Simulation summary

crystal & method & remark & static dielectric constant \\
\hline
amorphous 36.9In2O3·27Ga2O3·36.1ZnO & DFT (r2SCAN) & a learned potential made the glass & 13.2 \\
amorphous As36Ge26Te38 & DFT (r2SCAN) & a learned potential made the glass & 17.9 \\
amorphous Si84Ba16 oxide & DFT (r2SCAN) & a learned potential made the glass & 5.79 \\
amorphous Sn55Ga29Al16 oxide & DFT (r2SCAN) & a learned potential made the glass & 12.8 \\